Within r²SCAN with HSE06 band edges, Pd on Zr's site in ZrSiO4 [I41/amd] is found to have a zero-phonon line for electron capture in charge state -1 of 3.31 eV, a reorganisation energy λ for electron capture by a centre of charge -1 of 1.08 eV, an average phonon energy for electron capture in charge state -1 of 83 meV, a lower-bound Huang-Rhys factor for capture of an electron by the defect with charge -1 of 13.1, a classical NMP barrier (e⁻ capture, initial charge state -1) of 1.15 eV and an emission linewidth at room temperature for electron capture by the -1 charge state of 0.73 eV.